First-principles data

Task: estimate the PBE result for aluminum nitride (-1% strain applied along the [11-20] axis).
Answer: calculated band gap 4.13 eV
As measured, unstrained AlN (adamantine, P63mc) has a band gap of 6.2 eV (300 K).

Q: What does LDA give for antifluorite lithium sulfide (+3.6% (110) biaxial strain, out-of-plane dimension fixed)?
A: The calculated band gap is 3.11 eV.

Q: What does GW (G0W0 from PBEsol) give for zinc-blende SnC (F-43m)?
A: The calculated band gap is 1.28 eV.

Task: estimate the PBE result for Ga3AlN3P (P3m1) (+1.5% biaxial strain parallel to (0001)).
Answer: calculated band gap 0.00 eV

Q: What does GW (G0W0 from PBE) give for cubic cesium tin bromide (Pm-3m) (+1.2% biaxial strain parallel to (111))?
A: The calculated band gap is 0.81 eV.

Q: What does LDA give for Cd5HgSe5Te (P3m1)?
A: The calculated band gap is 0.00 eV.

Task: estimate the PBE0@PBE result for GaAlPSb (Pmm2) (+4.5% shear strain between [010] and [001]) (remark: doubtful: the step to a band edge, which was taken from another method's bands, may not hold here).
Answer: calculated band gap 1.49 eV

Q: What does SCAN give for TaGeSi (Fdd2) (+1% uniaxial strain along [100])?
A: The calculated band gap is 0.00 eV.
Measurements on unstrained TaGeSi (phase not stated) find a band gap of 0 eV (metallic, no gap).